First-principles data

Calculations on a Zn atom (bonded to 4 O at 1.90 to 2.31 Å) in a-InGaZnO4 model prepared by cooling at 270 K/ps (defect-free, quenched sample 8) with r2SCAN with semicore states (remark: such values missed their lab check; a learned potential made the glass) yield a quadrupole coupling C_Q of ⁶⁷Zn of -35.4 MHz.